Simulation summary

With HSE06, we obtain for CsNaSnTe5 (space group I4/mcm) a computed minimum direct band gap of 0.99 eV.